- Ti4CrCN4 (space group R-3m), neutral missing C atom, 40-atom supercell, referenced to the pure elements: MACE-MPA-0 (machine-learned potential) defect formation energy 1.26 eV
- reidite (zirconium orthosilicate) (space group I41/a), substitutional Ir impurity at the Si site, 25% Ir substitution: PBEsol cell spin magnetic moment 1 μB, largest single-site spin moment (m_max) 0.600 μB
- Rb2TiCl4Br2(100) slab (space group I4/mmm), 14.3 Å thin film: HSE06 EA 4.38 eV
- VSn2(0001) slab (space group P6222), 12.1 Å thin film: PBEsol (remark: doubtful) density of electronic states g(E) within roughly 0.2 eV on either side of the Fermi level 0.883 states/eV per atom, spin polarization ratio near the Fermi energy 10.05 %, largest single-site spin moment (m_max) 2.245 μB